{"formula": "Li₃PO₄ (110)/Re (0001) interface", "xc": "r2SCAN+rVV10", "interfacial distance [Å]": 2.35}
{"formula": "SrMgAg₂", "sg": "Pnma, no. 62", "case": "partner: Mg(0001)", "xc": "DFT (r2SCAN)", "adhesion work on the Mg(0001) surface (r2SCAN meta-GGA) [J m⁻²]": 0.90}
{"formula": "Fm-3m Ac(111) on P6/mmm TiB2(0001)", "xc": "r2SCAN+rVV10", "work of separation [J m⁻²]": 3.99, "shortest distance across the interface [Å]": 2.61, "work function of Ac minus that of TiB₂ [eV]": -3.09}
{"formula": "SrRuO₃ (010) [Pnma]/SrSnO₃ (010) [Pnma] interface", "xc": "r2SCAN+rVV10 with HSE06 band edges", "remark": "this method failed a lab check: a barrier's change between two metals on one substrate", "electron barrier height [eV]": 0.667, "hole barrier height [eV]": 2.91}
{"formula": "Pbcn W2C(010) on F-43m BeS(110)", "xc": "r2SCAN+rVV10", "shortest distance across the interface [Å]": 1.75}
{"formula": "Au (110) [Fm-3m]/AlWO₄ (20-1) [C2/m] interface", "xc": "r2SCAN+rVV10 with HSE06 band edges", "remark": "this method failed a lab check: a barrier's change between two metals on one substrate", "electron barrier height [eV]": 0.331, "hole barrier height [eV]": 2.00}
{"formula": "Zr₃Bi/a-Al₂O₃", "xc": "DFT (r2SCAN)", "remark": "a learned potential made the glass; this method failed a lab check: effective work function on HfO₂", "effective work function [eV]": 3.60}
{"formula": "film of CrB (021) [Cmcm] on Ga₂O₃ (0001) [R-3c]", "xc": "r2SCAN+rVV10", "shortest distance across the interface [Å]": 1.38, "interface dipole (ID) [eV]": 1.22}
{"formula": "P63/mmc Zr2InN(0001) on I4/mmm Ba4Sb2O(001)", "xc": "r2SCAN+rVV10", "remark": "this method failed a lab check: work of separation", "work of separation [J m⁻²]": 1.22}
{"formula": "film of YSi (001) [Cmcm] on BaTiO₃ (100) [P4mm]", "xc": "r2SCAN+rVV10", "shortest distance across the interface [Å]": 2.23, "interface dipole (ID) [eV]": -1.01}
{"formula": "film of W (111) [Im-3m] on Au (111) [Fm-3m]", "xc": "r2SCAN+rVV10", "work of separation [J m⁻²]": 3.49, "shortest distance across the interface [Å]": 2.64, "work function of W minus that of Au [eV]": -0.981}
{"formula": "BaZrₓSn₁₋ₓO₃ (x = 0.5)–LaScO₃ heterointerface, (001) orientation, at the in-plane lattice constant of BaZr₀.₅Sn₀.₅O₃", "xc": "a dielectric-dependent hybrid+SOC", "Ev(BaZr₀.₅Sn₀.₅O₃) - Ev(LaScO₃) [eV]": -0.459, "calculated energy gap of BaZr₀.₅Sn₀.₅O₃ [eV]": 6.44, "calculated energy gap of LaScO₃ [eV]": 5.96}